Rh2CuAl (P4/mmm)
functional: PBEsol+DMFT
maximum long-time d-shell magnetic moment in the paramagnetic phase: 0.127 μB
maximum short-time (τ = 0) d-shell moment: 1.154 μB
mass enhancement factor: 1.170

HfO3Zn (R-3, No. 148)
functional: r²SCAN
total (electronic + ionic) dielectric constant: 20

AgCu2Zn (P4/mmm, No. 123), on the lattice of Pd2AgZn
functional: HSE
remark: without LO-TO splitting
highest optical phonon frequency at Γ: 161 cm^-1

NaAl2S3I (Cm), -2.25% biaxial strain in the (001) plane
functional: r²SCAN
mean atomic volume: 26 Å³/atom